First-principles data

Within PET-OMat-S (machine-learned potential), P1 Pt5 Ti1 (P4/mmm, No. 123) is found to have a single-crystal elastic constant C44 of 60.60 GPa, a νH of 0.350, a speed of sound (longitudinal, polycrystalline) of 4.359 km s⁻¹, a polycrystalline transverse sound velocity of 2.092 km s⁻¹ and a Debye temperature from elastic wave velocities of 281.0 K. Within LDA, N2 O2 Pt1 (R-3m, No. 166) (remark: doubtful: it relaxed to a cell whose proportions differ from the given one's by over 8%) is found to have a single-crystal elastic constant C44 of 0.34 GPa and a νH of 0.340. Within PET-OMat-S (machine-learned potential), KNaZn2P2 (P4mm) is found to have a single-crystal elastic constant C44 of 14.39 GPa, a νH of 0.220, a speed of sound (longitudinal, polycrystalline) of 3.781 km s⁻¹, a polycrystalline transverse sound velocity of 2.265 km s⁻¹ and a Debye temperature from elastic wave velocities of 267.1 K. Within MACE-MPA-0 (machine-learned potential), Au1 Ba2 O4 Sc1 (P4/mmm, No. 123) is found to have a single-crystal elastic constant C44 of 12.94 GPa and a νH of 0.332. Within MACE-MPA-0 (machine-learned potential), Ba2Zn3 (R-3m) is found to have a single-crystal elastic constant C44 of 13.59 GPa, a νH of 0.326, a speed of sound (longitudinal, polycrystalline) of 2.458 km s⁻¹, a polycrystalline transverse sound velocity of 1.248 km s⁻¹ and a Debye temperature from elastic wave velocities of 128.2 K. Within PET-MAD-S 1.6 (machine-learned potential), Na1 Rh1 Te2 (R-3m, No. 166) is found to have a single-crystal elastic constant C44 of 15.06 GPa, a νH of 0.301, a speed of sound (longitudinal, polycrystalline) of 3.334 km s⁻¹, a polycrystalline transverse sound velocity of 1.780 km s⁻¹ and a Debye temperature from elastic wave velocities of 202.2 K. Within MACE-MPA-0 (machine-learned potential), La1 Mn1 O6 Sb1 (P312, No. 149) is found to have a single-crystal elastic constant C44 of 54.39 GPa, a νH of 0.321, a speed of sound (longitudinal, polycrystalline) of 6.073 km s⁻¹, a polycrystalline transverse sound velocity of 3.121 km s⁻¹ and a Debye temperature from elastic wave velocities of 437.4 K. Within SOGGA, As1 Li1 Sn1 (R-3m, No. 166) is found to have a single-crystal elastic constant C44 of 37.93 GPa, a νH of 0.243, a speed of sound (longitudinal, polycrystalline) of 4.051 km s⁻¹, a polycrystalline transverse sound velocity of 2.360 km s⁻¹ and a Debye temperature from elastic wave velocities of 280.9 K. Within PET-OMat-S (machine-learned potential), Ag2 Be1 S4 Si1 (I-4, No. 82) is found to have a single-crystal elastic constant C44 of 24.15 GPa, a νH of 0.347, a speed of sound (longitudinal, polycrystalline) of 4.936 km s⁻¹, a polycrystalline transverse sound velocity of 2.386 km s⁻¹ and a Debye temperature from elastic wave velocities of 297.0 K. Within PET-OMAD-S (machine-learned potential), As1 K1 Na2 O4 (I-42m, No. 121) is found to have a single-crystal elastic constant C44 of 19.84 GPa, a νH of 0.326, a speed of sound (longitudinal, polycrystalline) of 4.547 km s⁻¹, a polycrystalline transverse sound velocity of 2.312 km s⁻¹ and a Debye temperature from elastic wave velocities of 311.3 K. H4 Lu2 S2 Sr1 (I4/mmm, No. 139) was studied in SevenNet-0 (machine-learned potential), where its single-crystal elastic constant C44 equals 41.71 GPa, its νH equals 0.293, its speed of sound (longitudinal, polycrystalline) equals 4.663 km s⁻¹, its polycrystalline transverse sound velocity equals 2.521 km s⁻¹ and its Debye temperature from elastic wave velocities equals 343.5 K. Co1 Cr1 Fe1 Sn1 (F-43m, No. 216) was studied in PBEsol (remark: doubtful), where its single-crystal elastic constant C44 equals 85.12 GPa, its largest local magnetic moment (spin contribution) equals 2.576 μB, its νH equals 0.341, its speed of sound (longitudinal, polycrystalline) equals 5.236 km s⁻¹, its polycrystalline transverse sound velocity equals 2.575 km s⁻¹ and its Debye temperature from elastic wave velocities equals 365.1 K. Within PBEsol, NaLa2FeO6 (R-3) is found to have a single-crystal elastic constant C44 of 34.95 GPa, a largest local magnetic moment (spin contribution) of 2.261 μB, a νH of 0.340, a speed of sound (longitudinal, polycrystalline) of 5.151 km s⁻¹, a polycrystalline transverse sound velocity of 2.535 km s⁻¹ and a Debye temperature from elastic wave velocities of 369.4 K. Bi2 Ca1 O6 Zr1 (R3, No. 146) was studied in MACE-MPA-0 (machine-learned potential), where its single-crystal elastic constant C44 equals 29.21 GPa, its νH equals 0.322, its speed of sound (longitudinal, polycrystalline) equals 4.058 km s⁻¹, its polycrystalline transverse sound velocity equals 2.081 km s⁻¹ and its Debye temperature from elastic wave velocities equals 277.0 K. Within PET-OMAD-S (machine-learned potential), Hf2 S1 (P-3m1, No. 164) is found to have a single-crystal elastic constant C44 of 88.00 GPa, a νH of 0.299, a speed of sound (longitudinal, polycrystalline) of 4.254 km s⁻¹, a polycrystalline transverse sound velocity of 2.276 km s⁻¹ and a Debye temperature from elastic wave velocities of 284.6 K. Cu5 P1 Zr1 (P4/mmm, No. 123) was studied in PET-MAD-S 1.6 (machine-learned potential), where its single-crystal elastic constant C44 equals 7.94 GPa, its νH equals 0.428, its speed of sound (longitudinal, polycrystalline) equals 4.406 km s⁻¹, its polycrystalline transverse sound velocity equals 1.560 km s⁻¹ and its Debye temperature from elastic wave velocities equals 217.8 K.